* Zr3Se2S4 in P-1, triclinic, in the Sn3Se2S4 lattice: LDA calculated Eg^dir 1.094 eV